Computed values

SevenNet-0 (machine-learned potential) gives the (11-20) surface of IGZO (InGaZnO4) (space group R3m) (8.2-Å-thick slab) a surface formation energy of 0.92 J m⁻².

PBEsol predicts that C substituting for N (site 2 of 6) in YScInN3 (space group Cm) (1 in 12) has a net spin magnetic moment per cell of 0.917 μ_B and a largest local spin magnetic moment μ_spin of 0.280 μ_B.

PBE predicts that ordered Al0.75Ga0.25As (space group Pm-3m) (remark: doubtful) has an excess enthalpy over a mechanical mixture of Fm-3m AlAs and Fm-3m GaAs of 3.117 meV/atom.

PBEsol gives the (11-20) NiCdZnSn surface (space group P3m1) (8.4-Å-thick slab) (remark: doubtful) a mean density of states in a window of roughly ±0.2 eV centred on EF of 0.451 states/eV per atom.

PET-MAD-S 1.6 (machine-learned potential) predicts that the (100) ordered ZrSi0.5Ge0.5 surface (space group Pmn2_1) (7.6-Å-thick slab) has a surface formation energy of 1.78 J m⁻².

r2SCAN gives an indium-for-nickel substitution (InNi) in ilmenite nickel(II) titanate (space group R-3) (1-in-8 replacement) (remark: not the ground state) a calculated largest gap near EF of 2.044 eV and a calculated energy gap between occupied and unoccupied states of 0.000 eV.

HSE06@PBE predicts that a (0001) thin film of lithium niobate (LiNbO3) (t ≈ 9 Å, outermost Li atoms replaced with Na) has a VBM depth below vacuum of 6.02 eV.

WC gives a neutral Ga vacancy (site 3 of 3) in Ga3Al3P5As (space group P3m1) (36-atom cell) (remark: doubtful) a net spin magnetic moment per cell of 0.000 μ_B and a largest local spin magnetic moment μ_spin of 0.000 μ_B.